First-principles data

We ran PW91 on orthorhombic ordered Hf0.5Zr0.5Si (010) [Pmc21, no. 26] (10.6 Å thick) and found that its calculated energy gap is 0.00 eV. We ran GGA-PBE on the (010) surface of MgMnS2 [Cm] (5.5 Å film) (remark: not the ground state) and found that its average nearest-neighbor distance is 2.399 angstrom, its film thickness (nucleus to nucleus) is 4.103 angstrom and its min. internuclear distance is 2.324 angstrom. When Fe replacing Al (site 2 of 2) in orthorhombic Al3BN4 [Cmc21, no. 36] (1 out of 18) is calculated with DFT-LDA, the total spin moment per cell is 5.001 μB and the largest local magnetic moment (spin contribution) is 3.567 μB. When an atomically thin sheet of orthorhombic boron arsenide [Fmm2, no. 42] (4 monolayers) is calculated with GGA-PBE, the valence band maximum below the vacuum level is 4.64 eV. When an atomically thin sheet of monoclinic Hf3S5Te [Cm, no. 8] (1L nanosheet) is calculated with PBE+D3(BJ), the average nearest-neighbor distance is 2.562 angstrom, the thickness t measured between outermost atomic centres is 3.422 angstrom, the cell parameter a is 3.649 angstrom and the unit cell dimension b is 18.99 angstrom. We ran HSE on monoclinic ordered Mg0.75Zn0.25O (010) [C2/m, no. 12] (7.6 Å thick) and found that its calculated direct gap Eg,dir is 2.738 eV. When In replacing Mg (site 2 of 3) in monoclinic MgSnO2 [Pm, no. 6] (1 out of 6) is calculated with r2SCAN+D3(BJ), the calculated E_LUMO − E_HOMO is 0.327 eV. We ran PBE+D3 on InGa2Al3Sb6 [C2] and found that its hole effective mass (harmonic mean over directions) is 0.068 m_0. We ran r²SCAN on a neutral O vacancy (4-fold site) in BaPbO3 [Imma] (30-atom cell, from the pure elements) and found that its E_form is 1.85 eV. We ran optB88-vdW on Ni replacing Cu in hexagonal SrCuP [P63/mmc, no. 194] (doped with 12.5% nickel) and found that its DOS near EF (about ±0.4 eV) is 0.178 states/eV per atom. We ran PBE+D3(BJ) on monoclinic Ti2ZrSe4Te2 [C2/m, no. 12] and found that its DOS near EF (about ±0.4 eV) is 0.379 states/eV per atom. We ran AM05 on orthorhombic thallium metavanadate (010) [Pbcm, no. 57] (21.9 Å thick) (remark: doubtful: it includes the strain energy of another functional's geometry) and found that its γ_surf is 0.19 J m-2.